one H2O molecule on free-standing monolayer h-BN with a triangular 16-atom hole (ten B and six N) whose 12 rim atoms are replaced by O, at the physisorption energy minimum on the upper face of the relaxed, face-asymmetric defect; r2SCAN+rVV10; largest atomic shift in the 2D host lattice 0.10 angstrom; net magnetic moment 0.00 Bohr magnetons